## BaRhO6I (#149), at 15 GPa
r2SCAN results
remark: doubtful: two programs disagree under PBEsol
me*: 1.21 m_0

## TiTaFeCo (F-43m), -3% biaxial strain in the (001) plane, other dimensions held
PBEsol results
mean nearest-neighbour (NN) spacing: 2.532 Å
minimum distance from Ti to its nearest neighbors: 2.532 Å
longest Ti–X distance (X = first-shell neighbor): 2.532 Å